H-type La₂Si₂O₇, at T = 600 K by r²SCAN → median free path (heat carriers) 9.9 nm, median speed (heat carriers) 2.6 km/s, median lifetime (heat carriers) 3.0 ps
TaAg₃Se₃S (space group R3m, rhombohedral), at T = 300 K by r2SCAN+rVV10 → median free path (heat carriers) 55 nm, median speed (heat carriers) 1.5 km/s, median lifetime (heat carriers) 33 ps
Al2TeS4 (space group I4/m), at 300 K by r²SCAN → median free path (heat carriers) 56 nm, median speed (heat carriers) 2.5 km/s, median lifetime (heat carriers) 22 ps
PdSrTeO₆ (space group P312, trigonal), at T = 600 K by r²SCAN → median free path (heat carriers) 14 nm, median speed (heat carriers) 2.7 km/s, median lifetime (heat carriers) 5.7 ps